K4OBr2 (I4/mmm), +1% uniaxial strain along [110] by vdW-DF-cx → strain energy per atom 0.237 meV atom⁻¹, stress along the uniaxial loading direction (positive for tension) 0.241 GPa
CdZn2SeTe2 (P3m1), +0.75% uniaxial strain along [11-20] by WC → strain energy per atom 0.270 meV atom⁻¹, stress along the uniaxial loading direction (positive for tension) 0.389 GPa
CdTe (P42/mnm), +1.12% shear strain between [001] and [110] by PET-OMat-S (machine-learned potential) → strain energy per atom 0.129 meV atom⁻¹, shear stress 0.100 GPa
rhombohedral LaNiO3, +2.4% uniaxial strain along [1-100], other dimensions held by SevenNet-0 (machine-learned potential) → strain energy per atom 3.720 meV atom⁻¹, stress along the uniaxial loading direction (positive for tension) 4.247 GPa